Computed values

compound  space group  system  method  remark  b-axis lattice thermal conductivity at room temperature (BTE, r2SCAN) with the atomic mass of one element changed [W m-1 K-1]  κph ∥ c (300 K, phonon BTE, DFT-r2SCAN, modified mass for one element) [W m-1 K-1]
LaSiH  Cmcm, #63  temperature: 300, mass of: Si, mass: 72.6  Boltzmann equation in r2SCAN, with Si's mass set to 72.6  without scattering by electrons; metallic, and in good metals electrons carry most of the heat; the lattice part leaves out scattering by electrons, so may be too high  9.86  21.23
Pb2ZnCdAs4  I-4, #82  temperature: 300, mass of: Pb, mass: 118.7  Boltzmann equation in r2SCAN+rVV10, with Pb's mass set to 118.7  without scattering by electrons; metallic, and in good metals electrons carry most of the heat; the lattice part leaves out scattering by electrons, so may be too high  7.84  7.51
Bi4Ga4CdS  R3m, #160  temperature: 300, mass of: Ga, mass: 209.0  Boltzmann equation in r2SCAN+rVV10, with Ga's mass set to 209  without scattering by electrons; metallic, and in good metals electrons carry most of the heat; the lattice part leaves out scattering by electrons, so may be too high  5.97  3.28
Bi2Mg2Yb  P-3m1, #164  temperature: 300, mass of: Yb, mass: 40.0  Boltzmann equation in r2SCAN, with Yb's mass set to 40  without scattering by electrons  4.78  5.25